Calculated properties

a-Si3N4 surface model with 4.3 NH2 sites and 4.3 NH sites per nm², etch step (*N)3Si(OH) + H2O(g) + H2O(g) → (*N)2Si(OH)2 + *NH + H2O(g) (H2O breaking the Si-N back bond, with a second H2O as the proton's relay), at the Si that starts bonded to O at 1.65, N at 1.74, N at 1.75 and N at 1.77 Å, whose 1.75 Å bond breaks, 1.16 nm² cell / rev-vdW-DF2//r2SCAN+rVV10 (remark: r2SCAN+rVV10 missed its lab check on barriers; a lower path may exist; its edge-sharing tetrahedra may be unusually reactive; one patch of a glass that a learned potential made; one site of one small amorphous model; the surface is metastable, as it has a lower form) / activation energy from the adsorbed state: 2.70 eV / transition-state energy relative to the separated reactants: 1.52 eV / Ea,rev (from adsorbed products): 2.54 eV
β-phase Ga2O3 (C2/m) at a doping level of 1.6×10²¹ cm⁻³ (W substituting for 4.17% of the Ga atoms), periodic array of neutral dopants, site beside 6 O, at the undoped r2SCAN lattice, second-lowest competing form, moved to the site beside 4 O, site symmetry m / r2SCAN meta-GGA (remark: not checked against measurements) / energy relative to the preferred form with site symmetry m: 1.41 eV / interatomic distance from W averaged over its first nearest neighbors (1NN): 1.944 angstrom / distance from W to its closest neighboring atom: 1.888 angstrom / maximum W–ligand bond length: 1.977 angstrom / W offset from the regular lattice position: 0.49 angstrom / total magnetic moment per dopant: 1.99 Bohr magnetons